Computed values

Crystal & Symmetry & Case & Method & Remark & Result \\
\hline
unsupported (100) nanosheet comprising 6 cationic layers of orthorhombic Pca21-HfO$_2$ & - & polar axis c, 2×1 cell, bare & r²SCAN+rVV10 & not checked against measurements & polar displacement in the film's middle as a share of the bulk's (along the bulk's direction) 85 %; polar displacement of the cations relative to the anions in the film's middle (in-plane magnitude) 0.245 Å; polar displacement of the cations relative to the anions in the film's middle (out-of-plane magnitude) 0.000 Å \\
AlN (wurtzite), B content 12.5% and Y content 12.5% of cation sites & - & stress-free, one quasi-random Al36B6Y6N48 cell, single domain & GGA-PBEsol & not checked against measurements & piezoelectric constant e33 1.40 C/m²; piezoelectric constant e31 -0.68 C/m²; piezoelectric constant e15 -0.46 C/m²; piezoelectric constant e31,f of a clamped film -1.42 C/m² \\
polar orthorhombic (Pca21) ZrO2 with Ce on 12.5% of the cation sites, with the dopants clustered on neighbouring sites & - & stress-free, Zr28Ce4O64 cell & r²SCAN & - & lattice constant a 5.321 Å; lattice constant b 5.125 Å; lattice constant c 5.155 Å \\
α-cristobalite SiO$_2$(101) with 4.9 Q³ silanols/nm² & - & surface O atom (bonded to H and Si, and to Hf of the adsorbate; donating an H bond to O; level with the adsorbate-free surface's top heavy atom) beside the adsorbed product of the step Ge-O-H* + HfCl4 → Ge-O-HfCl3* + HCl (earlier: GeCl4 binds at O-H and loses Cl as HCl, then H2O replaces the grafted group's Cl with OH, releasing HCl (three times)), coverage 0.61 per nm² & r²SCAN ΔSCF on r²SCAN+rVV10 geometries & its lab check passed, but had no case like this; the product may have lower forms & core-level O 1s binding energy (from the vacuum level of the adsorbate-free surface, calibrated to one measured line) 539.56 eV; core-level O 1s binding-energy shift (relative to the substrate's own line) 1.58 eV; initial-state part of the O 1s shift (relative to the substrate's own line) 1.61 eV; final-state (screening) part of the O 1s shift (relative to the substrate's own line) -0.03 eV \\
electron-impact ion-pair formation from gas-phase Fe(CO) giving CO⁺ + Fe⁻ & - & - & r²SCAN-D4//ωB97X-D3(BJ) & not checked against measurements; a ground state's spin is unsure; the neutral has a lower form & thermochemical threshold energy at 0 K 14.53 eV \\
Pt2CuIn & P4/mmm & r2SCAN structure & r²SCAN + SOC & - & ballistic conductance per area (across the (001) plane) 0.550 ×10¹⁵ S/m²; ballistic conductance per area (across the (100) plane) 0.413 ×10¹⁵ S/m²; ballistic conductance per area (across the (110) plane) 0.417 ×10¹⁵ S/m²; ballistic conductance per area (across the (101) plane) 0.513 ×10¹⁵ S/m²; ballistic conductance per area (across the (111) plane) 0.487 ×10¹⁵ S/m² \\
hexagonal SiC (4H, P6₃mc) with 1.0×10²¹ Sb atoms/cm³ occupying 2.08% of the C positions & - & periodic array of neutral dopants, site beside 4 Si (hexagonal), at the undoped r2SCAN lattice, site symmetry 3m, no spin-orbit coupling & r²SCAN & the same calculation in HSE06 missed its lab check; another form is close in energy, and other methods may prefer it & optical effective mass along c (undoped host with as many electrons in rigid bands) 0.613 m_e; optical effective mass perpendicular to c (undoped host with as many electrons in rigid bands) 0.374 m_e \\
monoclinic gallia & - & complex formed by a hydrogen interstitial and carbon at the oxygen position, charge 0, spin 1/2, on the O site with 3 Ga at a mean 1.91 Å, about Cs symmetry, nucleus: H with 1 C at 1.08 Å, part of the defect, 1.08 Å from the atom with the most spin & PBEsol on HSE06 geometries & this charge is never the stable one & isotropic ¹H hyperfine coupling a -32.7 MHz; axial ¹H hyperfine coupling b (A∥ = a + 2b) -13.7 MHz; net spin on the atom (in its Voronoi cell) 0.045 electrons \\
charge-compensated V-doped polar orthorhombic ZrO$_2$ (Pca2_1) with V on 12.5% and vacancies on 3.12% of the cation sites & - & stress-free, one quasi-random Zr27V4O64 cell & GGA-PBEsol & not checked against measurements & mean optical permittivity 5.76 \\
solid C2H8ClNOSi (SMILES C[N+]1(C)O[SiH2-]1Cl) & - & molecular crystal, space group P-1, 2 formula units per primitive cell & rev-vdW-DF2 & this method missed its lab check on differences between like compounds; melting and decomposition are ignored; the molecule's bonding changes as it leaves the crystal; this functional's sublimation energies depend on the pseudopotentials & log10 of the vapor pressure in Pa (-50 °C) -0.1; log10 of the vapor pressure in Pa (0 °C) 2.7; log10 of the vapor pressure in Pa (25 °C) 3.7; log10 of the vapor pressure in Pa (50 °C) 4.6; sublimation temperature at a vapor pressure of 1 Torr 261 K \\
CuAu-I ordered InGaAs2 & P-4m2 & O on As's site, In and Ga in alternate (001) planes (the real alloy is mostly random), charge +1, atom: Ga with 1 O at 1.94 Å and 3 As at 2.47 to 2.53 Å, 1.9 Å from the defect & r²SCAN ΔSCF & such values missed their lab check, which had only other elements; one k-point can split like atoms by about 0.3 eV & initial-state part of the Ga 2p shift (relative to the perfect crystal) 0.18 eV; final-state (screening) part of the Ga 2p shift (relative to the perfect crystal) 0.19 eV \\
Br substituting for one Si atom at a depth of 0.5 Å in Si-terminated tetragonal WSi$_2$(112) & - & Br relaxes off the site & rev-vdW-DF2 & - & height of Br above the clean surface's top atoms 0.99 Å; displacement of Br from the lattice site 1.88 Å; distance from Br to the nearest Si 2.42 Å; distance from Br to the nearest W 2.71 Å; Bader charge of Br -0.54 e; largest displacement of a host atom 0.51 Å \\
polar orthorhombic (Pca21) HfO$_2$ with In on 18.8% of the cation sites and compensating vacancies on 4.69% of the O sites & - & stress-free, one quasi-random Hf26In6O61 cell, lowest unconstrained path found for polarization reversal in 32 formula units & HSE06 on r²SCAN+rVV10 geometries & not checked against measurements & switching barrier 43.2 meV per formula unit \\
Rh & Fm-3m & I trapped at a vacancy, vacancies in equilibrium, under 1 bar of I2, if no compound forms & PBEsol on rescaled r²SCAN geometries & not checked against measurements & log10 of the solubility in I atoms per host atom (100 °C) -34.3; log10 of the solubility in I atoms per host atom (400 °C) -21.1; log10 of the solubility in I atoms per host atom (800 °C) -14.8 \\
monoclinic ZrO2 & P21/c & La on Zr's site next to interstitial H, charge 0, C1 symmetry, local vibrational mode: the 2nd highest of 2, a bend or wag of H across its bond to O & r²SCAN & the structure may be metastable in r2SCAN & share of the mode's kinetic energy (on the defect's H) 0.95; share of the mode's kinetic energy (on an O 0.98 Å from the defect's H) 0.02 \\
IGZO & No. 10 & lithium at the zinc position, Ga and Zn ordered in rows, charge +1, spin 1, about C1 symmetry, nucleus: Zn with 4 O at 1.94 to 1.98 Å, 2.54 Å from the atom with the most spin & r²SCAN on HSE06 geometries & - & quadrupole coupling eQVzz/h of ⁶⁷Zn -6.62 MHz; net spin on the atom (in its Voronoi cell) 0.022 electrons \\
isolated neutral Al–Pt atom pair & - & lowest electronic state found, spin-unrestricted & scalar-relativistic PBE0 & unlike r2SCAN's & net number of unpaired spins (1 Å apart) 1 \\
monoclinic HfO$_2$, space group P21/c, with Al on 6.25% and Nb on 6.25% of cation sites & - & stress-free, one quasi-random Hf28Al2Nb2O64 cell & r²SCAN+rVV10 & not checked against measurements & Hill bulk modulus 204 GPa; Hill shear modulus 97 GPa \\
CH2NH adsorbed on Al-terminated γ-TiAl(110) & - & - & rev-vdW-DF2 & this method missed its lab check on binding energies & harmonic free energy of adsorption at 10 Pa (200 °C) -0.31 eV; harmonic free energy of adsorption at 10 Pa (300 °C) -0.03 eV; harmonic free energy of adsorption at 10 Pa (400 °C) 0.24 eV \\
aqueous Al(OH)$_2$(H$_2$O)-NHAl(OH)$_2$(H$_2$O) + HCl reaction (Al–N cleavage, AlN cluster model) & - & 3 further explicit waters, etchant at 1 mol/L, its parts already together, a path on which the metal first binds the new group & ωB97M-V/SMD//B3LYP-D4 & this method missed its lab check; the metal has fewer neighbors than in many solids, so may react far more easily than its film; the metal may hold too few waters; ωB97M-V's barriers on metals are below measured ones; forms with a further bridge, which can be much lower, were left out & Gibbs energy barrier at 25 °C (largest rise from the reactants or any minimum reached first) 54.0 kJ/mol; log10 of the Eyring rate per bond in s⁻¹ (25 °C, 1 mol/L of preassociated etchant) 3.3 \\
wurtzite AlN with Sc on 8.33% of the cation sites & - & (0001) film at 0% biaxial strain, one quasi-random Al44Sc4N48 cell, lowest unconstrained path found for polarization reversal in 48 formula units & r²SCAN+rVV10 & not checked against measurements & switching barrier 83.5 meV per formula unit \\
surface step CH$_3$O(ads) → CH$_3$(ads) + O(ads) on CsCl-structured RuSi(110) with mixed Ru/Si termination & - & - & harmonic transition-state theory on RPBE//rev-vdW-DF2 & the program warned about an electronic state & log10 of the forward rate constant in s⁻¹ (200 °C) -5.1; log10 of the forward rate constant in s⁻¹ (300 °C) -1.9; log10 of the forward rate constant in s⁻¹ (400 °C) 0.4; log10 of the backward rate constant in s⁻¹ (300 °C, per site at unit coverages) -1.0 \\
O replacing N in the TaN(001) / a-HfO$_2$ / TaN(001) stack with 4.8 O atoms per nm² in excess & - & 4.4 Å inside the electrode from interface 1, at a site bonded to 6 Ta, 8.0×10¹³ per cm² & r²SCAN & one site in one model; only its sign was checked against measurements & shift of the electron barrier (positive if the effective work function rises) 0.00 eV \\
pristine Si(100) with tilted dimers in a p(2×2) arrangement & - & SiCl4 adsorbed, 1.18 nm² cell & r²SCAN+rVV10 & - & shortest distance from the molecule's Cl to the surface's Si 3.26 Å \\
La$_2$Si$_2$O$_7$ in the amorphous state & - & reaction Si-O + H2O → Si-OH + H-O of one molecule with one Si-O bond, at one 1.59 Å bond picked as typical, with the attacked Si bonded to 4 O, and the leaving O to 1 Si and 2 La at angles of 95° and 119° to the bond, at the transition state & r²SCAN+rVV10 & a learned potential made the glass; other bonds change too; the attacked bond doesn't fully break & imaginary wavenumber with the rest of the glass held still 786 cm-1; distance from the attacked Si to the leaving O 1.70 Å; distance from the attacked Si to the molecule's O 1.93 Å; distance from the molecule's O to the transferred H 1.35 Å; distance from the leaving O to the transferred H 1.12 Å \\
decomposition of adsorbed Mo(CO)₄ to adsorbed Mo(CO)₃ and adsorbed CO on the Mo(321) surface & - & - & harmonic transition-state theory on rev-vdW-DF2 & this method missed its lab check on barriers & log10 of the forward rate constant in s⁻¹ (200 °C) 6.9; log10 of the forward rate constant in s⁻¹ (300 °C) 7.8; log10 of the forward rate constant in s⁻¹ (400 °C) 8.5; log10 of the backward rate constant in s⁻¹ (300 °C, per site at unit coverages) 3.2 \\
(2×2)-O/Ru(0001) (0.25 ML, hcp hollow) & - & Si atom (in SiH; bonded to H, and to O and 2 Ru of the surface) of reacted SiH3 (split into SiH2 (on O and Ru) and H (on Ru)), coverage 0.99 per nm² & RPBE ΔSCF on r²SCAN+rVV10 geometries & its lab check passed, but had no case like this; other products may be lower & core-level Si 2p3/2 binding energy (from the Fermi level, calibrated to one measured line) 99.76 eV \\
β-Si3N4(0001) with 6.0 NH2 and 6.0 NH per nm² & - & band of the rock of NH2 bonded to Si (mixed with the bend of NH bonded to two Si; 7 modes per cell) at the reacting site before the step N-MoF5* + NH3 → N-MoF4(NH2)* + HF (earlier: MoF6 binds at N-H and loses F as HF; one surface proton had also moved), 1.5 nm² cell & r²SCAN+rVV10 & less sure, as it couples to atoms that were held & share of the named motion in the band 73 % \\
amorphous SiO_x network with stoichiometry x = 1.5 (represented by Si$_{44}$O$_{66}$) & - & reaction Si-Si + NH3 → Si-NH2 + H-Si of one molecule with one Si-Si bond, at one 2.33 Å bond picked as typical, with the attacked Si bonded to 3 O and 1 Si, and the leaving Si to 1 O and 3 Si at angles of 104°, 108° and 114° to the bond & transition-state theory on r²SCAN+rVV10 & not checked against measurements; the glass is a bond-switching model; other bonds change too; may be several orders of magnitude too high; the highest of 2 saddles; no tunnelling or back reaction & log10 of the rate per bond in s⁻¹ (in equilibrium with the gas at 1 bar, 25 °C) -35.2 \\
zinc blende ZnSe & No. 216 & molybdenum interstitial & HSE & a lower state may be missing; a further charge may be stable; this method missed its lab check & highest stable charge 3 e; lowest stable charge 0.00 e \\
V2AlC & P63/mmc & interstitial H, most stable site, H next to 3 V and 3 Al and 1 C & r²SCAN & - & Bader charge of H -0.81 e; Bader volume of H 5.6 Å³ \\
wurtzite aluminum nitride & No. 186 & molybdenum at the aluminum position, charge +1, 2 unpaired electrons, no free-carrier scattering, 1e20 defects/cm³, averaged over directions & r²SCAN + T-matrix and Boltzmann transport & this method missed its lab check on dopants that give free carriers; the defect's scattering is probably a little low; leaves out scattering by the defect's spin or reorientation & lattice thermal conductivity at 300 K (with only the defect's force-constant change) 211 W/(m K) \\